Simulation summary

| Formula | Space group | System | Functional | Lattice thermal conductivity [W/(m K)] | Isotopically pure lattice thermal conductivity [W/(m K)] | Lattice thermal conductivity in 100 nm grains [W/(m K)] | Lattice thermal diffusivity [mm²/s] | Isochoric heat capacity [MJ/(m³ K)] | Heat capacity weighted anharmonic linewidth percent of frequency |
|---|---|---|---|---|---|---|---|---|---|
| monoclinic O3 S1 Sr1 | P2<sub>1</sub>/m | T/K = 300 | r2SCAN | 2.6 | 2.6 | 2.2 | 1.2 | 2.14 | 2.5 |